{"compound": "IrNi", "space_group": "R-3m", "system": "(10-10) surface, 5.3 Å film", "method": "MACE-MPA-0 (machine-learned potential)", "surface energy γ [J m⁻²]": 2.33}
{"compound": "(110)-oriented Ag₂Pd₅ surface", "space_group": "No. 15", "system": "9.0 Å film", "method": "DFT-LDA", "remark": "doubtful: it includes the strain energy of another functional's geometry", "surface energy γ [J m⁻²]": 2.05}
{"compound": "(101)-oriented Au₄Lu surface", "space_group": "No. 87", "system": "10.5 Å film", "method": "HSE06 hybrid DFT", "remark": "doubtful: it includes the strain energy of another functional's geometry", "surface energy γ [J m⁻²]": 1.31}
{"compound": "AlGeO3", "space_group": "P-31m", "system": "(10-10) surface, 12.6 Å film", "method": "vdW-DF", "remark": "doubtful: it includes the strain energy of another functional's geometry", "surface energy γ [J m⁻²]": 1.40}
{"compound": "(110)-oriented BeSr₃N₂O surface", "space_group": "No. 123", "system": "10.6 Å film", "method": "r2SCAN meta-GGA", "surface energy γ [J m⁻²]": 0.61}
{"compound": "Pb5Se2Te3", "space_group": "I4/mmm", "system": "(100) surface, 4.5 Å film", "method": "PET-OMat-S (machine-learned potential)", "surface energy γ [J m⁻²]": 0.15}
{"compound": "(112̄0)-oriented Cu₃Sr surface", "space_group": "No. 166", "system": "6.2 Å film", "method": "HSE06 hybrid DFT", "remark": "doubtful: it includes the strain energy of another functional's geometry", "surface energy γ [J m⁻²]": 0.87}
{"compound": "(100)-oriented SnRh₂Y surface", "space_group": "No. 139", "system": "8.9 Å film", "method": "r²SCAN+SOC", "remark": "doubtful: it includes the strain energy of another functional's geometry", "surface energy γ [J m⁻²]": 1.21}
{"compound": "Co3Ni2", "space_group": "R-3m", "system": "(10-11) surface, 4.2 Å film", "method": "r2SCAN meta-GGA", "surface energy γ [J m⁻²]": 2.60}
{"compound": "(100)-oriented Sc₃CAs surface", "space_group": "No. 63", "system": "7.1 Å film", "method": "r2SCAN meta-GGA", "surface energy γ [J m⁻²]": 1.68}
{"compound": "MgHg2S3", "space_group": "Imm2", "system": "(010) surface, 12.3 Å film", "method": "DFT (PBEsol)", "surface energy γ [J m⁻²]": 0.25}
{"compound": "Au5Zn2Ga2", "space_group": "C2/m", "system": "(001) surface, 10.5 Å film", "method": "HSE06 hybrid DFT", "remark": "doubtful: it includes the strain energy of another functional's geometry", "surface energy γ [J m⁻²]": 0.54}
{"compound": "Li₃As (trilithium arsenide)", "space_group": "No. 194", "system": "(0001) surface plane, 7.8 Å film", "method": "r2SCAN meta-GGA", "surface energy γ [J m⁻²]": 0.48}
{"compound": "(110)-oriented Ge₃C₂ surface", "space_group": "No. 44", "system": "8.1 Å film", "method": "r2SCAN meta-GGA", "surface energy γ [J m⁻²]": 1.79}
{"compound": "(110)-oriented Zn₄Pt₅W surface", "space_group": "No. 123", "system": "3.9 Å film", "method": "PET-OMat-S (machine-learned potential)", "surface energy γ [J m⁻²]": 1.67}
{"compound": "CoAg3Zn4", "space_group": "P4/mmm", "system": "(110) surface, 10.1 Å film", "method": "DFT-LDA", "remark": "doubtful: it includes the strain energy of another functional's geometry", "surface energy γ [J m⁻²]": 1.84}